Q: What does r²SCAN give for ordered Ge<sub>2.5</sub>Si<sub>0.5</sub>N<sub>4</sub> [F-43m] (ε<sub>biax</sub> = -0.75% in the (111) plane)?
A: The softest optical mode frequency at q = 0 (negative if unstable) is 151.9 cm⁻¹, the lattice thermal conductivity at 300 K, averaged over x, y and z is 53.84 W m-1 K-1, the basal-plane (⊥ c) lattice thermal conductivity at T = 300 K is 53.68 W m-1 K-1, the phonon thermal conductivity along the c-axis at 300 K is 54.17 W m-1 K-1 and the average lattice thermal conductivity of the isotopically pure crystal at 300 K is 57.08 W m-1 K-1.

Q: What does HISS give for C2 Nb1 Ti1 [P-6m2]?
A: The softest optical mode frequency at q = 0 (negative if unstable) is 292.7 cm⁻¹.